DFT results

When FeB4 (P6_3/mmc) is calculated with DFT-HSE06 (remark: doubtful), the largest local spin magnetic moment μ_spin is 2.316 μB. When the (10-10) surface of Ti3Ir2Ge3 (P-62m) (12.2 Å film) is calculated with SOGGA, the electron work function is 4.61 eV. We ran PBEsol+DMFT on HfTiIr4Ga2 (Cmmm) and found that its largest persistent d-electron local moment in the paramagnet is 0.000 μB, its largest instantaneous d-shell magnetic moment is 1.498 μB and its ratio of the quasiparticle effective mass to the band mass is 1.026. We ran OFR2 on the RuPdGeSi (100) surface (Pmn2_1) (9.4 Å film) and found that its computed E_g is 0.00 eV. When TaRuRhGe (I-4m2) is calculated with PET-OMat-S (machine-learned potential) (remark: without LO-TO splitting), the maximum zone-center phonon frequency (no LO-TO splitting) is 216 cm^-1. We ran DFT-r2SCAN on the CoCuSn4 (101) surface (P4/mmm) (3.6 Å film) and found that its N(E) within ~0.2 eV of E_F is 0.618 states/eV per atom, its spin polarization P close to the Fermi level is 7.71 % and its largest local spin magnetic moment μ_spin is 1.869 μB. We ran optPBE-vdW on the (100) surface of VGe2 (I4/mmm) (9.7 Å film) and found that its N(E) within ~0.2 eV of E_F is 0.611 states/eV per atom. When Pd3Zn2O8 (C2/m) is calculated with MACE-MPA-0 (machine-learned potential) (remark: without LO-TO splitting), the maximum zone-center phonon frequency (no LO-TO splitting) is 593 cm^-1.